Calculated properties

At the r²SCAN ΔSCF level, a vacancy of Te next to interstitial H in zinc-blende CdTe (F-43m) (charge +1, atom: Cd with 1 H at 1.95 Å and 3 Te at 2.84 to 2.96 Å, 1.9 Å from the defect) (remark: such values missed their lab check, which had only other elements) shows a Cd 3d BE shift vs. pristine crystal of 0.40 eV, an initial-state Cd 3d binding-energy shift with respect to the pristine crystal of 0.37 eV and a screening contribution to the Cd 3d binding-energy shift with respect to the pristine crystal of 0.03 eV.